HSE06 on r²SCAN geometries predicts that an O atom (bonded to 2 In and 2 Zn; 3.28 Å from the defect) at an O vacancy with one H 3.2 Å away (charge -1; as H on metal; the missing O was bonded to 3 In and 1 Ga; the metals nearest to the vacant site are Zn at 1.4 Å, In at 1.8 Å, In at 2.3 Å, Ga at 3.0 Å and Ga at 3.5 Å) in low-density amorphous InGaZnO4 (5.53 g/cm³) (remark: such values missed their lab check; a learned potential made the glass; metals trap two of the electrons, and in HSE06 such forms are almost never as stable as charge +1; includes a lasting rearrangement of the glass) has a ¹⁷O quadrupole coupling constant (C_Q) of 2.88 MHz.

LAK on r²SCAN geometries predicts that an O atom (bonded to 2 In and 2 Ga; 2.78 Å from the defect) at an O vacancy holding two H (charge +2; as one H on metal and a hydroxyl; the missing O was bonded to 3 Ga; nearest metals Ga at 2.0 Å, Ga at 2.1 Å, Ga at 2.3 Å, Ga at 2.8 Å and Ga at 3.1 Å) in amorphous In-Ga oxide (In:Ga = 1:2) (remark: such values missed their lab check; a learned potential made the glass) has a ¹⁷O quadrupole coupling constant (C_Q) of 1.79 MHz.

HSE06 on r²SCAN geometries predicts that an O atom (bonded to 1 In and 2 Ga; 3.27 Å from the defect) at an O vacancy (charge 0; the missing O was bonded to 2 Ga and 1 Zn; nearest metals Ga at 0.9 Å, Ga at 2.0 Å, Zn at 2.2 Å, Zn at 2.9 Å and Ga at 3.2 Å) in amorphous InGaZnO_x (In/Ga/Zn molar ratio 2/3/1) (remark: such values missed their lab check; a learned potential made the glass; includes a lasting rearrangement of the glass) has a ¹⁷O quadrupole coupling constant (C_Q) of 4.89 MHz.

LAK on r²SCAN geometries gives an O atom (bonded to 1 Ga and 3 Zn; 2.95 Å from the defect) at an O vacancy holding one H (charge +1; as H on metal; the missing O was bonded to 1 Ga and 3 Zn; nearest metals Zn at 1.7 Å, Zn at 2.1 Å, Zn at 2.2 Å, Ga at 3.0 Å and Zn at 3.4 Å) in Ga-Zn-O in the amorphous phase (Ga:Zn at. ratio 1:5) (remark: such values missed their lab check; a learned potential made the glass) a ¹⁷O quadrupole coupling constant (C_Q) of -3.82 MHz.

LAK on r²SCAN geometries predicts that an O atom (bonded to 2 Ga and 1 Zn; 2.90 Å from the defect) at an O vacancy (charge +2; the missing O was bonded to 2 Ga and 1 Zn; nearest metals Zn at 2.0 Å, Ga at 2.2 Å, Ga at 2.9 Å, Zn at 3.3 Å and Ga at 3.5 Å) in Ga-Zn-O in the amorphous phase (Ga:Zn at. ratio 1:1) (remark: such values missed their lab check; a learned potential made the glass) has a ¹⁷O quadrupole coupling constant (C_Q) of 4.82 MHz.

HSE06 on r²SCAN geometries predicts that an O atom (bonded to 2 In and 1 Ga; 2.59 Å from the defect) at an O vacancy holding one H (charge -1; as H on metal; the missing O was bonded to 2 In and 1 Ga; nearest metals Ga at 1.5 Å, In at 1.8 Å, In at 2.3 Å, Ga at 3.0 Å and Ga at 3.3 Å) in In-Ga-O in the amorphous phase (In:Ga at. ratio 1:1) (remark: such values missed their lab check; a learned potential made the glass; it may ionize in a larger cell; metals trap two of the electrons, and in HSE06 such forms are almost never as stable as charge +1) has a ¹⁷O quadrupole coupling constant (C_Q) of 5.76 MHz.

LAK on r²SCAN geometries predicts that an O atom (bonded to 1 In, 1 Ga and 1 Zn; to 1 In, 1 Ga and 2 Zn without the defect; 2.77 Å from the defect) at an O vacancy holding one H (charge +1; as H on metal; the missing O was bonded to 1 In, 2 Ga and 1 Zn; nearest metals Ga at 1.8 Å, In at 2.0 Å, Ga at 2.6 Å, Zn at 3.1 Å and Ga at 3.2 Å) in amorphous InGaZnO_x (In/Ga/Zn molar ratio 3/2/1) (remark: such values missed their lab check; a learned potential made the glass) has a ¹⁷O quadrupole coupling constant (C_Q) of 4.66 MHz.

HSE06 on r²SCAN geometries gives an O atom (neighbours Zn at 1.89 Å (which has 4 O), Zn at 1.96 Å (5 O), In at 1.98 Å (5 O); 2.5 Å from the defect) at an O vacancy with one H 3.7 Å away (charge -1; as H on metal; the missing O was bonded to 4 In; the metals nearest to the vacant site are Ga at 1.7 Å, In at 1.7 Å, In at 1.8 Å, In at 3.2 Å and Zn at 3.6 Å) in amorphous In-Ga-Zn oxide (In:Ga:Zn = 4:1:1) (remark: such values missed their lab check; a learned potential made the glass; it may ionize in a larger cell; metals trap two of the electrons, and in HSE06 such forms are almost never as stable as charge +1) a ¹⁷O quadrupole coupling constant (C_Q) of -5.00 MHz and a η (EFG) of 0.86.

HSE06 on r²SCAN geometries gives an O atom (bonded to 1 In, 1 Ga and 1 Zn; 2.87 Å from the defect) at an O vacancy (charge 0; the missing O was bonded to 2 In, 1 Ga and 1 Zn; nearest metals In at 2.3 Å, In at 2.4 Å, Zn at 2.5 Å, Ga at 3.0 Å and Zn at 3.2 Å) in amorphous InGaZnO_x (In/Ga/Zn molar ratio 2/1/3) (remark: such values missed their lab check; a learned potential made the glass) a ¹⁷O quadrupole coupling constant (C_Q) of 5.41 MHz.

LAK on r²SCAN geometries gives an O atom (bonded to 2 Ga and 1 Zn at 1.84 to 1.96 Å) in amorphous Ga-Zn oxide (Ga:Zn = 5:1) (defect-free, quenched sample 5) (remark: such values missed their lab check; a learned potential made the glass) a ¹⁷O quadrupole coupling constant (C_Q) of 4.67 MHz.

r2SCAN predicts that an O atom (neighbours Zn at 1.94 Å (which has 3 O), Zn at 1.97 Å (4 O), Zn at 1.99 Å (3 O), Zn at 2.03 Å (4 O); 2.61 Å from the defect) at an O vacancy (charge 0; the missing O was bonded to 2 In and 2 Zn; nearest metals In at 1.7 Å, Zn at 1.7 Å, In at 2.4 Å, Zn at 2.7 Å and Zn at 3.1 Å) in amorphous InGaZnO_x (In/Ga/Zn molar ratio 5/1/6) (remark: such values missed their lab check; a learned potential made the glass) has a ¹⁷O quadrupole coupling constant (C_Q) of -2.16 MHz and a η (EFG) of 0.71.

r2SCAN predicts that an O atom (bonded to 2 In and 1 Ga; 2.68 Å from the defect) at interstitial H (charge -1; as a hydroxyl; nearest metals Ga at 2.3 Å, Ga at 2.4 Å, In at 2.6 Å, In at 2.8 Å and Ga at 3.0 Å) in In-Ga-O in the amorphous phase (In:Ga at. ratio 2:1) (remark: such values missed their lab check; a learned potential made the glass; it may ionize in a larger cell; metals trap two of the electrons, and in HSE06 such forms are almost never as stable as charge +1; includes a lasting rearrangement of the glass) has a ¹⁷O quadrupole coupling constant (C_Q) of 5.34 MHz and a η (EFG) of 0.13.

LAK on r²SCAN geometries gives an O atom (bonded to 1 Ga and 2 Zn; 3.23 Å from the defect) at an O vacancy (charge +2; the missing O was bonded to 3 Ga; nearest metals Ga at 1.7 Å, Ga at 1.9 Å, Ga at 2.5 Å, Ga at 3.3 Å and Zn at 3.3 Å) in Ga-Zn-O in the amorphous phase (Ga:Zn at. ratio 2:1) (remark: such values missed their lab check; a learned potential made the glass; includes a lasting rearrangement of the glass; the sign means little, as η is near 1) a ¹⁷O quadrupole coupling constant (C_Q) of -3.04 MHz.

LAK on r²SCAN geometries predicts that an O atom (bonded to 3 In and 1 Zn; 3.77 Å from the defect) at an O vacancy with one H 3.8 Å away (charge -1; as H on metal; the missing O was bonded to 1 Ga and 2 Zn; the metals nearest to the vacant site are In at 1.6 Å, In at 1.8 Å, Zn at 1.9 Å, Zn at 3.5 Å and In at 3.6 Å) in amorphous InGaZnO_x (In/Ga/Zn molar ratio 5/1/3) (remark: such values missed their lab check; a learned potential made the glass; it may ionize in a larger cell; metals trap two of the electrons, and in HSE06 such forms are almost never as stable as charge +1) has a ¹⁷O quadrupole coupling constant (C_Q) of 1.12 MHz.

LAK on r²SCAN geometries gives an O atom (bonded to 3 Ga; 2.76 Å from the defect) at an O vacancy holding one H (charge -1; as H on metal; the missing O was bonded to 3 Ga; nearest metals Ga at 1.8 Å, Ga at 1.8 Å, Ga at 2.6 Å, Ga at 3.4 Å and Ga at 3.5 Å) in In-Ga-O in the amorphous phase (In:Ga at. ratio 1:5) (remark: such values missed their lab check; a learned potential made the glass; metals trap two of the electrons, and in HSE06 such forms are almost never as stable as charge +1; includes a lasting rearrangement of the glass) a ¹⁷O quadrupole coupling constant (C_Q) of 5.14 MHz.

LAK on r²SCAN geometries predicts that an O atom (bonded to 1 Ga and 3 Zn at 1.82 to 2.08 Å) in amorphous InGaZnO_x (In/Ga/Zn molar ratio 1/1/4) (pristine structure from quench run 5) (remark: such values missed their lab check; a learned potential made the glass) has a ¹⁷O quadrupole coupling constant (C_Q) of -2.48 MHz.

r2SCAN gives an O atom (bonded to 2 Ga and 1 Zn; 2.42 Å from the defect) at an O vacancy holding two H (charge +2; as one H on metal and a hydroxyl; the missing O was bonded to 1 Ga and 3 Zn; nearest metals Ga at 1.7 Å, Zn at 2.1 Å, Zn at 2.3 Å, Zn at 2.9 Å and Ga at 3.4 Å) in Ga-Zn-O in the amorphous phase (Ga:Zn at. ratio 1:2) (remark: such values missed their lab check; a learned potential made the glass) a ¹⁷O quadrupole coupling constant (C_Q) of 5.46 MHz and a η (EFG) of 0.46.

HSE06 on r²SCAN geometries gives an O atom (bonded to 2 In and 2 Zn; to 1 In and 3 Zn without the defect; 2.46 Å from the defect) at an O vacancy holding one H (charge +1; as H on metal; the missing O was bonded to 1 In and 3 Zn; nearest metals Zn at 1.9 Å, Zn at 1.9 Å, In at 2.4 Å, Zn at 2.8 Å and In at 3.0 Å) in amorphous In-Zn oxide (In:Zn = 1:2) (remark: such values missed their lab check; a learned potential made the glass; includes a lasting rearrangement of the glass) a ¹⁷O quadrupole coupling constant (C_Q) of -1.34 MHz.

LAK on r²SCAN geometries gives an O atom (bonded to 2 Ga and 1 Zn; 2.52 Å from the defect) at an O vacancy holding two H (charge +2; as one H on metal and a hydroxyl; the missing O was bonded to 3 Ga and 1 Zn; nearest metals Ga at 1.8 Å, Ga at 2.0 Å, Ga at 2.4 Å, Zn at 2.7 Å and Ga at 3.5 Å) in amorphous InGaZnO_x (In/Ga/Zn molar ratio 1/4/1) (remark: such values missed their lab check; a learned potential made the glass) a ¹⁷O quadrupole coupling constant (C_Q) of 5.88 MHz.

LAK on r²SCAN geometries gives an O atom (bonded to 3 In and 1 Ga; 3.02 Å from the defect) at an O vacancy holding one H (charge -1; as H on metal; the missing O was bonded to 4 In; nearest metals In at 2.2 Å, In at 2.3 Å, In at 2.5 Å, In at 2.6 Å and Ga at 3.5 Å) in amorphous InGaZnO_x (In/Ga/Zn molar ratio 3/1/1) (remark: such values missed their lab check; a learned potential made the glass; it may ionize in a larger cell; metals trap two of the electrons, and in HSE06 such forms are almost never as stable as charge +1; the sign means little, as η is near 1) a ¹⁷O quadrupole coupling constant (C_Q) of 0.81 MHz.

HSE06 on r²SCAN geometries gives an O atom (bonded to 2 In and 1 Zn; 2.90 Å from the defect) at interstitial H (charge -1; as a hydroxyl; nearest metals Zn at 2.5 Å, Zn at 2.6 Å, In at 2.7 Å, In at 2.7 Å and In at 2.8 Å) in amorphous In-Zn oxide (In:Zn = 5:1) (remark: such values missed their lab check; a learned potential made the glass; it may ionize in a larger cell; metals trap two of the electrons, and in HSE06 such forms are almost never as stable as charge +1) a ¹⁷O quadrupole coupling constant (C_Q) of 4.75 MHz.

LAK on r²SCAN geometries gives an O atom (bonded to 3 In and 1 Zn; 2.98 Å from the defect) at interstitial H (charge -1; as H on metal; nearest metals Zn at 1.6 Å, In at 2.0 Å, In at 2.7 Å, Zn at 2.7 Å and Zn at 2.8 Å) in In-Zn-O in the amorphous phase (In:Zn at. ratio 1:1) (remark: such values missed their lab check; a learned potential made the glass; usually not the lowest form at this charge; includes a lasting rearrangement of the glass) a ¹⁷O quadrupole coupling constant (C_Q) of -2.13 MHz.

LAK on r²SCAN geometries gives an O atom (bonded to 3 In and 1 Zn; 2.73 Å from the defect) at an O vacancy with one H 3.8 Å away (charge -1; as H on metal; the missing O was bonded to 3 In and 1 Zn; the metals nearest to the vacant site are Zn at 1.8 Å, In at 1.8 Å, In at 2.2 Å, Zn at 2.9 Å and In at 3.2 Å) in In-Zn-O in the amorphous phase (In:Zn at. ratio 2:1) (remark: such values missed their lab check; a learned potential made the glass; it may ionize in a larger cell; metals trap two of the electrons, and in HSE06 such forms are almost never as stable as charge +1) a ¹⁷O quadrupole coupling constant (C_Q) of -2.15 MHz.

r2SCAN gives an O atom (bonded to 4 In; 3.97 Å from the defect) at interstitial H (charge -1; as a hydroxyl; nearest metals Ga at 2.5 Å, In at 2.7 Å, In at 2.9 Å, In at 2.9 Å and In at 2.9 Å) in amorphous InGaZnO_x (In/Ga/Zn molar ratio 10/1/1) (remark: such values missed their lab check; a learned potential made the glass; metals trap two of the electrons, and in HSE06 such forms are almost never as stable as charge +1; the sign means little, as η is near 1) a ¹⁷O quadrupole coupling constant (C_Q) of 2.33 MHz and a η (EFG) of 0.97.

r2SCAN predicts that an O atom (bonded to 4 In; 3.96 Å from the defect) at an O vacancy (charge 0; the missing O was bonded to 4 In; nearest metals In at 1.7 Å, In at 2.0 Å, In at 2.3 Å, In at 2.7 Å and In at 3.4 Å) in In2O3 with an amorphous structure (remark: such values missed their lab check; a learned potential made the glass) has a ¹⁷O quadrupole coupling constant (C_Q) of -2.61 MHz and a η (EFG) of 0.56.